Within r2SCAN + Boltzmann transport with a constant mean free path, Ga2LuNi (Cmcm, No. 63) (structure optimized with r2SCAN, axes chosen so that b > c > a) (remark: this method missed its lab check) is found to have an ordinary low-field Hall coefficient RH for B ∥ a at 295 K (negative for electrons) of 2.18 ×10⁻¹⁰ m³/C, a weak-field ordinary Hall coefficient at 295 K with the magnetic field along the b axis of 6.71 ×10⁻¹⁰ m³/C, a normal Hall coefficient at 295 K in a weak magnetic field parallel to c (negative for n-type conduction) of 2.59 ×10⁻¹⁰ m³/C and a direction-averaged ordinary low-field Hall coefficient RH at 295 K (negative for electrons) of 3.82 ×10⁻¹⁰ m³/C.
Within LAK + Boltzmann transport with a constant mean free path, La3Pd5Si (Imma, No. 74) (structure optimized with r2SCAN, axes chosen so that b > c > a) (remark: the same calculation in r2SCAN missed its lab check) is found to have an ordinary low-field Hall coefficient RH for B ∥ a at 295 K (negative for electrons) of -8.24 ×10⁻¹⁰ m³/C, a weak-field ordinary Hall coefficient at 295 K with the magnetic field along the b axis of -4.55 ×10⁻¹⁰ m³/C, a normal Hall coefficient at 295 K in a weak magnetic field parallel to c (negative for n-type conduction) of -3.50 ×10⁻¹⁰ m³/C and a direction-averaged ordinary low-field Hall coefficient RH at 295 K (negative for electrons) of -5.43 ×10⁻¹⁰ m³/C.
Within LAK + Boltzmann transport with a constant mean free path, B2Ir2Sr (Fddd, No. 70) (r2SCAN-optimized geometry with lattice parameters a < b < c) (remark: the same calculation in r2SCAN missed its lab check; the mean Hall coefficient's sign depends on the scattering that is assumed; so anisotropic that a polycrystal's value can lie far from the mean) is found to have an ordinary low-field Hall coefficient RH for B ∥ a at 295 K (negative for electrons) of 24.4 ×10⁻¹⁰ m³/C, a weak-field ordinary Hall coefficient at 295 K with the magnetic field along the b axis of 5.75 ×10⁻¹⁰ m³/C, a normal Hall coefficient at 295 K in a weak magnetic field parallel to c (negative for n-type conduction) of -10.7 ×10⁻¹⁰ m³/C and a direction-averaged ordinary low-field Hall coefficient RH at 295 K (negative for electrons) of 6.50 ×10⁻¹⁰ m³/C.
Sc3P2 (Pnma) (r2SCAN structure, axes b < a < c) was studied in LAK + Boltzmann transport with a constant mean free path (remark: the same calculation in r2SCAN missed its lab check; the mean Hall coefficient's sign depends on the scattering that is assumed; so anisotropic that a polycrystal's value can lie far from the mean), where its ordinary low-field Hall coefficient RH for B ∥ a at 295 K (negative for electrons) equals -3.23 ×10⁻¹⁰ m³/C, its weak-field ordinary Hall coefficient at 295 K with the magnetic field along the b axis equals -3.31 ×10⁻¹⁰ m³/C, its normal Hall coefficient at 295 K in a weak magnetic field parallel to c (negative for n-type conduction) equals -3.49 ×10⁻¹⁰ m³/C and its direction-averaged ordinary low-field Hall coefficient RH at 295 K (negative for electrons) equals -3.35 ×10⁻¹⁰ m³/C.
YPtSn (Pnma) (r2SCAN structure, axes b < a < c) was studied in LAK + Boltzmann transport with a constant mean free path (remark: the same calculation in r2SCAN missed its lab check; a component's sign depends on the scattering that is assumed; so anisotropic that a polycrystal's value can lie far from the mean), where its ordinary low-field Hall coefficient RH for B ∥ a at 295 K (negative for electrons) equals 6.08 ×10⁻¹⁰ m³/C, its weak-field ordinary Hall coefficient at 295 K with the magnetic field along the b axis equals -2.20 ×10⁻¹⁰ m³/C, its normal Hall coefficient at 295 K in a weak magnetic field parallel to c (negative for n-type conduction) equals 3.16 ×10⁻¹⁰ m³/C and its direction-averaged ordinary low-field Hall coefficient RH at 295 K (negative for electrons) equals 2.35 ×10⁻¹⁰ m³/C.
Within HSE06 + Boltzmann transport with a constant relaxation time, CaPb (P4/mmm) (r2SCAN structure) (remark: the same calculation in r2SCAN missed its lab check on Hall coefficients for a constant mean free path; the lattice has imaginary phonons at 295 K in one or more functionals; the mean Hall coefficient's sign depends on the scattering that is assumed; so anisotropic that a polycrystal's value can lie far from the mean) is found to have an ordinary low-field Hall coefficient RH for B ∥ a at 295 K (negative for electrons) of 0.464 ×10⁻¹⁰ m³/C, a normal Hall coefficient at 295 K in a weak magnetic field parallel to c (negative for n-type conduction) of -0.407 ×10⁻¹⁰ m³/C and a direction-averaged ordinary low-field Hall coefficient RH at 295 K (negative for electrons) of 0.174 ×10⁻¹⁰ m³/C.
Within PBEsol + Boltzmann transport with a constant mean free path, Ge3IrSr (I4mm, No. 107) (structure optimized with r2SCAN) (remark: the same calculation in r2SCAN missed its lab check; the mean Hall coefficient's sign depends on the scattering that is assumed) is found to have an ordinary low-field Hall coefficient RH for B ∥ a at 295 K (negative for electrons) of -0.901 ×10⁻¹⁰ m³/C, a normal Hall coefficient at 295 K in a weak magnetic field parallel to c (negative for n-type conduction) of 1.51 ×10⁻¹⁰ m³/C and a direction-averaged ordinary low-field Hall coefficient RH at 295 K (negative for electrons) of -0.099 ×10⁻¹⁰ m³/C.
Within LAK + Boltzmann transport with a constant mean free path, CdLi2Pb (F-43m, No. 216) (structure optimized with r2SCAN) (remark: the same calculation in r2SCAN missed its lab check; the lattice has imaginary phonons at 295 K in one or more functionals) is found to have an ordinary Hall effect (OHE) coefficient at 295 K (weak field, negative for electrons) of -10.1 ×10⁻¹⁰ m³/C.
Within HSE06 + Boltzmann transport with a constant mean free path, trigonal iridium ditelluride (structure optimized with r2SCAN) (remark: the same calculation in r2SCAN missed its lab check; without dispersion, so weakly bound layers or chains may lie too far apart; the mean Hall coefficient's sign depends on the scattering that is assumed) is found to have an ordinary low-field Hall coefficient RH for B ∥ a at 295 K (negative for electrons) of 1.66 ×10⁻¹⁰ m³/C, a normal Hall coefficient at 295 K in a weak magnetic field parallel to c (negative for n-type conduction) of 3.93 ×10⁻¹⁰ m³/C and a direction-averaged ordinary low-field Hall coefficient RH at 295 K (negative for electrons) of 2.42 ×10⁻¹⁰ m³/C.
Within LAK + Boltzmann transport with a constant relaxation time, Ga3Ta5 (I4/mcm, No. 140) (structure optimized with r2SCAN) (remark: the same calculation in r2SCAN missed its lab check on Hall coefficients for a constant mean free path; so anisotropic that a polycrystal's value can lie far from the mean) is found to have an ordinary low-field Hall coefficient RH for B ∥ a at 295 K (negative for electrons) of 9.09 ×10⁻¹⁰ m³/C, a normal Hall coefficient at 295 K in a weak magnetic field parallel to c (negative for n-type conduction) of 5.17 ×10⁻¹⁰ m³/C and a direction-averaged ordinary low-field Hall coefficient RH at 295 K (negative for electrons) of 7.78 ×10⁻¹⁰ m³/C.
Within r2SCAN + SOC + Boltzmann transport with a constant relaxation time, NbNiSi (Pnma, No. 62) (structure optimized with r2SCAN, axes chosen so that c > a > b) (remark: the same calculation in r2SCAN missed its lab check on Hall coefficients for a constant mean free path; a component's sign depends on the scattering that is assumed) is found to have an ordinary low-field Hall coefficient RH for B ∥ a at 295 K (negative for electrons) of -5.04 ×10⁻¹⁰ m³/C, a weak-field ordinary Hall coefficient at 295 K with the magnetic field along the b axis of -2.11 ×10⁻¹⁰ m³/C, a normal Hall coefficient at 295 K in a weak magnetic field parallel to c (negative for n-type conduction) of -5.93 ×10⁻¹⁰ m³/C and a direction-averaged ordinary low-field Hall coefficient RH at 295 K (negative for electrons) of -4.36 ×10⁻¹⁰ m³/C.
As2Cu4K (R-3m, No. 166) (structure optimized with r2SCAN) was studied in r2SCAN + SOC + Boltzmann transport with a constant relaxation time (remark: the same calculation in r2SCAN missed its lab check on Hall coefficients for a constant mean free path; the mean Hall coefficient's sign depends on the scattering that is assumed; so anisotropic that a polycrystal's value can lie far from the mean; numerically unsure, as it hardly conducts in one direction), where its ordinary low-field Hall coefficient RH for B ∥ a at 295 K (negative for electrons) equals -2.56 ×10⁻¹⁰ m³/C, its normal Hall coefficient at 295 K in a weak magnetic field parallel to c (negative for n-type conduction) equals 3.96 ×10⁻¹⁰ m³/C and its direction-averaged ordinary low-field Hall coefficient RH at 295 K (negative for electrons) equals -0.385 ×10⁻¹⁰ m³/C.